{"formula": "SiMe3Cl adsorbed on fluorinated MgO(111), with 13.1 bridging F per nm²", "case": "coverage 1.09 per nm², intact", "xc": "rev-vdW-DF2//r2SCAN+rVV10", "remark": "not checked against measurements", "E_ads (negative for stable adsorption) [eV]": -0.26}
{"formula": "polar orthorhombic (Pca21) HfO2 with Sr on 6.25% of the cation sites and compensating vacancies on 3.12% of the O sites", "case": "(001) film at 0% biaxial strain, one quasi-random Hf30Sr2O62 cell, uniform polarization reversal through the tetragonal structure", "xc": "DFT-PBEsol", "remark": "not checked against measurements; the tetragonal structure is distorted", "polarisation switching barrier [meV per formula unit]": 66.3, "energy of the polarization-reversed state with respect to the starting state, for a fixed dopant arrangement [meV per formula unit]": 59.4, "half of the polarisation reversal 2P_s along the c-axis [μC/cm2]": 41.4}
{"formula": "amorphous ternary oxide containing indium and gallium in a mole ratio of 1 to 5", "case": "O atom (bonded to 4 Ga; 2.86 Å from the defect) at an O vacancy holding one H (charge +1; as H on metal; the missing O was bonded to 3 Ga; nearest metals Ga at 1.8 Å, Ga at 2.0 Å, Ga at 2.1 Å, Ga at 3.1 Å and Ga at 3.6 Å)", "xc": "DFT (r2SCAN)", "remark": "such values missed their lab check; a learned potential made the glass", "nuclear quadrupole coupling constant C_Q of ¹⁷O [MHz]": -5.03, "quadrupolar asymmetry": 0.60}
{"formula": "shorted MIM capacitor with a wurtzite AlN(0001) dielectric and Pt(111) electrodes", "case": "8 cation planes thick, fcc Pt strained to fit the film, abrupt single-domain model, with 1 N removed and 1 O added for each outermost cation at its top interface, polarized away from the top interface, at the interface that the polarization points toward", "xc": "r2SCAN+rVV10", "remark": "not checked against measurements; an electrode reconstructed", "area-normalised count of contacts from film aluminum to electrode platinum [per nm²]": 24.0, "shortest distance from a film aluminum atom to an electrode platinum atom [Å]": 2.51, "mean contact distance between the film's aluminum and the electrode's platinum atoms [Å]": 2.72}
{"formula": "interstitial O near the orthorhombic Hf₀.₅Zr₀.₅O₂(100)/amorphous SiO₂ interface", "case": "1.6 Å into the orthorhombic Hf0.5Zr0.5O2 from interface 2, bonded to 2 Hf + 1 O + 1 Zr at charge +2, bonded to 1 Hf + 2 Zr at charge -2", "xc": "TASK", "remark": "one site in one model; includes a wider rearrangement of the stack; the defect moves or rebonds away from this site; the same calculation in HSE06 missed its lab check", "Et − EV (0/-2, o-Hf₀.₅Zr₀.₅O₂) [eV]": 1.68}
{"formula": "2H-AlN", "case": "defect pair of a C dopant on a N site and a C dopant on a N site, charge -1, spin 1/2, about Cs symmetry, nucleus: Al with 2 N at 1.89 Å and 2 C at 1.94 to 1.97 Å, 1.97 Å from the atom with the most spin", "xc": "hybrid DFT (HSE06)", "remark": "the isotropic part lacks core polarization", "²⁷Al isotropic hyperfine coupling constant [MHz]": -63.6, "²⁷Al anisotropic hyperfine constant b (A∥ = a + 2b) [MHz]": 13.9}
{"formula": "the reaction Ni(CH2CHCH2)2* → Ni(CH2CHCH2)(CH2CCH2)* + H* on Ni-terminated δ-Ni2Si(100) (axes b < a < c) precovered with 22.9 Ni per nm²", "case": "1.05 nm² cell", "xc": "harmonic transition-state theory on RPBE//rev-vdW-DF2", "remark": "close to its periodic image, so may depend on the cell's size; an adsorbed state may be short-lived; the program warned about an electronic state; only an estimate, as no saddle converged; may be too fast, as any rise to the separated fragments isn't counted", "lg(k_fwd/s⁻¹) at 200 °C": 3.0, "lg(k_fwd/s⁻¹) at 300 °C": 4.7, "lg(k_fwd/s⁻¹) at 400 °C": 5.9}
{"formula": "unsupported 6-cation-layer Hf₀.₅Zr₀.₅O₂ (111) slab cleaved from the monoclinic P21/c phase", "case": "Hf and Zr in alternate planes, bare, doped with 1 Ge for Hf per 49 Å² cell, dopants in the outermost cation layer", "xc": "r2SCAN on r2SCAN+rVV10 geometries", "remark": "not checked against measurements; includes a lasting rearrangement of the host", "energy to incorporate germanium from rutile-structured GeO₂ while expelling monoclinic HfO₂ [eV per Ge]": 0.183, "vacuum-level offset of the doped film minus that of the undoped film (dopant-side face relative to the opposite face) [eV]": 0.40}